Formula & Symmetry & System & Method & Remark & Ionization potential [eV] \\
\hline
Sn4MgCd3O8 & - & 2D sheet & DFT-PBEsol & doubtful & 5.36 \\
ZnGeN2 (zinc germanium dinitride) & R3m, no. 160 & (11-20) face, film thickness 4.8 Å & PBE+D3 & - & 5.47 \\
BN (boron nitride) & - & (110) thin film, approximately 9 Å thick & HSE06@PBE & - & 7.58 \\
Sn3SeTe2(10-10) surface & P-3m1, no. 164 & film thickness 11.4 Å & DFT-PBEsol & - & 4.34 \\
SnGeSe4 & - & sheet & DFT-PBEsol & - & 5.73 \\
rock salt germanium(II) telluride(100) surface & Fm-3m, no. 225 & film thickness 18.0 Å & RPBE & doubtful: the cells may differ in a second way, such as a distortion that only some of them made, so their differences needn't come from the stated change & 4.21 \\
ε-indium(II) selenide & - & 2D sheet, 2-layer-thick film & PBEsol+D3(BJ) & - & 5.49 \\
cubic barium dichloride(111) surface & - & film thickness 4.2 Å & DFT (LDA) & - & 7.23 \\
SnPtTe4 & Imma & (110) surface, 5.7 Å film & DFT-PBEsol & - & 4.89 \\
Ge5Si & Imm2 & (010) surface, 6.0 Å film, hydrogen-capped & DFT-r2SCAN & - & 4.81 \\
Sn2AsBr & Pmn21, no. 31 & 2D sheet, 2-layer-thick film & HSE03 & - & 5.34 \\
rutile zinc(II) fluoride(110) surface & P42/mnm, no. 136 & film thickness 13.6 Å & DFT-PBE & - & 8.29 \\